Simulation summary

Rb2LiSbS4 [#70] | r²SCAN+rVV10 | average Bader volume of Rb 30.3 Å³ | average Bader volume of Li 3.4 Å³ | average Bader volume of Sb 18.8 Å³ | average Bader volume of S 37.9 Å³
NbPdTe5 [#62] | r²SCAN+rVV10 | incompressibility 36 GPa
ScZr6N8 [Fm-3m] | r2SCAN | average Bader volume of Sc 8.1 Å³ | average Bader volume of Zr 11.2 Å³ | average Bader volume of N 13.9 Å³
Ba4PdGa [#15] | r2SCAN | NN Ba–Pd separation 3.29 Å | NN Ba–Ga separation 3.48 Å